Calculated properties

AlCdSiN3 in P21, monoclinic, under biaxial strain of -1.5% in the (100) plane
functional: HSE06
computed E_g^dir: 4.247 eV
E(ε) − E(0): 6.195 meV atom⁻¹
mean in-plane normal stress in the tension-positive convention: -5.883 GPa

Bi2SrS6 in P-31m, trigonal, uniaxial strain ∥ [1-100]: +1%
functional: r2SCAN+SOC
computed band-gap energy: 0.23 eV

CuY3Mg3Si2 in P-62m, hexagonal
functional: r2SCAN
remark: doubtful
bulk resistivity at room temperature: 65.9 μΩ cm

CsFrAt2 in P4/mmm, tetragonal, under biaxial strain of +0.8% in the (001) plane
functional: PET-MAD-S 1.6 (machine-learned potential)
E(ε) − E(0): 0.352 meV atom⁻¹
mean in-plane normal stress in the tension-positive convention: 0.122 GPa